* Hf2Zr2CN2 (space group R3m): WC density of states within about 0.4 eV of the Fermi level 0.431 states/eV per atom
* Zr2CN (space group P4/mmm): rSCAN density of states within about 0.4 eV of the Fermi level 0.242 states/eV per atom